Computed values

amorphous In2O3, In atom (bonded to 6 O at 2.09 to 2.43 Å), defect-free, quenched sample 5 | HSE06 on r2SCAN geometries (remark: such values missed their lab check, which had only other elements; a learned potential made the glass) | C_Q(¹¹⁵In) -218 MHz
step SiHCl<sub>3</sub>* → SiHCl<sub>2</sub>* + Cl* on Cp-precovered CoSi(100) (Co/Si termination, 1.9 Cp nm⁻²), 1.56 nm² surface supercell | harmonic transition-state theory on r2SCAN+rVV10//rev-vdW-DF2 (remark: the same calculation in rev-vdW-DF2 missed its lab check on clean surfaces' barriers; DFT didn't follow the whole path; the slab's lower magnetic state isn't used) | decadic logarithm of the forward rate coefficient in s⁻¹ at 200 °C 9.2 | decadic logarithm of the forward rate coefficient in s⁻¹ at 300 °C 9.8 | decadic logarithm of the forward rate coefficient in s⁻¹ at 400 °C 10.1 | base-10 logarithm of the per-site reverse rate constant in s⁻¹ at 300 °C and unit coverages -3.4
3C-SiC, Au<sub>Si</sub> center, 3C polytype, charge 0, spin 3/2, about Td symmetry, nucleus: Si with 4 C at 1.85 to 1.89 Å, 3.12 Å from the atom with the most spin, mean of 12 alike | PBEsol on HSE06 geometries (remark: the isotropic part lacks core polarization) | isotropic HFCC of ²⁹Si 1.90 MHz | anisotropic HF interaction constant b for ²⁹Si (defined by A∥ = a + 2b) -0.28 MHz
clean rutile SnO<sub>2</sub>(110), ordered monolayer of the thiol C12H10S (R-SH → RS* + H*, R = biphenyl-4-yl, H* on a surface anion), grafting density 2.33 molecules/nm², 1 per simulation cell | r2SCAN+rVV10 on rev-vdW-DF2 geometries (remark: not checked against measurements; sensitive to the slab's thickness) | average reaction energy per adsorbate (uncoated surface and gas as reference, negative = favourable) -2.87 eV
amorphous In-Ga-O with In:Ga = 1:5, O atom (bonded to 3 Ga; 3.60 Å from the defect) at an O vacancy holding two H (charge +2; as one H on metal and a hydroxyl; the missing O was bonded to 1 In and 2 Ga; nearest metals Ga at 1.8 Å, Ga at 1.9 Å, In at 2.3 Å, Ga at 3.1 Å and Ga at 3.3 Å) | HSE06 on r2SCAN geometries (remark: such values missed their lab check; a learned potential made the glass) | ¹⁷O quadrupole coupling C_Q (eQV_zz/h) 5.34 MHz
2H-stacked WS<sub>2</sub> (P63/mmc) in which iron substitutes for 4.17% of the tungsten atoms (impurity density 7.7×10²⁰ cm⁻³), bulk layered solid, neutral supercell doping, frozen undoped r2SCAN+rVV10 lattice, site point group -6m2, scalar-relativistic (no SOC) | TASK on r2SCAN+rVV10 geometries (remark: not checked against measurements; another form is close in energy, and other methods may prefer it) | magnetic moment per dopant atom 2 Bohr magnetons | local magnetization on Fe 3.40 Bohr magnetons | spin magnetic moment on the atoms coordinating Fe 0.37 Bohr magnetons
baddeleyite-type HfO<sub>2</sub>, Ta<sub>Hf</sub>-N<sub>O</sub> associate, minimum-energy configuration at every charge state | DD-r2SCAN (remark: the pair may not be bound; the supercell may bias an open shell's anisotropy; not checked against measurements) | lowest principal value of the defect elastic dipole, q = +3, Fermi energy at the valence-band maximum (expansion positive) -6.5 eV | P<sub>2</sub> (principal elastic dipole components ordered P<sub>1</sub> ≤ P<sub>2</sub> ≤ P<sub>3</sub>, positive = expansive), q = +3, E<sub>F</sub> = E<sub>VBM</sub> 0.3 eV | maximum eigenvalue of the elastic dipole tensor P<sub>ij</sub> for q = +3 and E<sub>F</sub> = E<sub>VBM</sub> (positive = expansive) 9.0 eV
additional H atom adsorbed on the Al-terminated (100) surface of RuAl carrying 13.0 preadsorbed H per nm², 1.07 nm² surface supercell | rev-vdW-DF2 | d<sub>min</sub>(H–Ru), adsorbate H to surface Ru 1.67 Å